{"formula": "orthorhombic perovskite barium titanate", "case": "magnesium-for-titanium substitution (Mg_{Ti}), on 1 of 8 sublattice sites", "xc": "hybrid DFT (HSE06)", "remark": "doubtful: the cell isn't fully relaxed", "energy of substitution [eV]": 7.48}
{"formula": "monoclinic Mg₈YAg₄", "sg": "C2/m", "case": "neutral silver vacancy (V_{Ag}), supercell size: 26 atoms, reference: pure elements", "xc": "DFT (PBEsol)", "defect formation enthalpy ΔH_f [eV]": 1.40}
{"formula": "Ni2Pt2Ag5", "sg": "Immm", "xc": "SevenNet-l3i5 (machine-learned potential)", "transverse sound velocity v_t of the polycrystalline aggregate [km s⁻¹]": 1.591, "Debye characteristic temperature from elastic data [K]": 212.2}
{"formula": "tetragonal CaAg₂Zn₂", "sg": "I4/mmm", "xc": "hybrid DFT (HSE06)", "electronic DOS in a window of about ±0.2 eV centered on the Fermi energy [states/eV per atom]": 0.365}
{"formula": "trigonal Zr₃VIn₂C₂", "sg": "P3m1", "case": "(112̄0)-oriented surface, 8.1 Å thick film", "xc": "MACE-MPA-0 (machine-learned potential)", "surface formation energy [J/m^2]": 1.78}
{"formula": "trigonal Ga₉NAs₈", "sg": "P31m", "case": "neutral arsenic on the gallium site (As_{Ga}) (site 1 of 4), supercell size: 36 atoms, reference: pure elements", "xc": "DFT (r2SCAN)", "defect formation enthalpy ΔH_f [eV]": 1.70}
{"formula": "tetragonal La₅As₄Bi", "sg": "I4/mmm", "case": "(110)-oriented surface, 9.3 Å thick film", "xc": "DFT (PBEsol)", "electronic DOS in a window of about ±0.2 eV centered on the Fermi energy [states/eV per atom]": 0.066}
{"formula": "rhombohedral CuRhF₆", "sg": "R3̄", "xc": "DFT (r2SCAN)", "calculated largest energy gap near the Fermi level [eV]": 1.668, "calculated energy separation between the highest filled and lowest empty states [eV]": 0.229}
{"formula": "monoclinic Hf₅CN₄", "sg": "C2/m", "case": "(100)-oriented surface, 9.2 Å thick film", "xc": "MACE-MPA-0 (machine-learned potential)", "surface formation energy [J/m^2]": 2.49}
{"formula": "trigonal Ag₉In₅", "sg": "P3m1", "xc": "rVV10", "remark": "doubtful: it includes the strain energy of another functional's geometry", "E_f [eV per atom]": 0.08}
{"formula": "orthorhombic ZnGePAs", "sg": "I2₁2₁2₁", "xc": "rev-vdW-DF2", "calculated largest energy gap near the Fermi level [eV]": 0.720, "calculated energy separation between the highest filled and lowest empty states [eV]": 0.720}
{"formula": "tetragonal NiCu₆Zn", "sg": "P4/mmm", "case": "lithium-for-copper substitution (Li_{Cu}) (site 1 of 2), on 1 of 24 sublattice sites", "xc": "r2SCAN+rVV10+SOC", "electronic DOS in a window of about ±0.4 eV centered on the Fermi energy [states/eV per atom]": 0.347}